formula  symmetry  theory  shear modulus of elasticity [GPa]  tensile modulus [GPa]  Poisson ratio  calculated density [g/cm3]  bulk modulus B [GPa]  universal anisotropy index A^U  measured
Mn3Si  Pm-3n  r2SCAN  87.7  193  0.10  6.29  80.9  0.16  Mn3Si (low temperature form, Fm-3m): density 6.71 g/cm³ (pycnometry)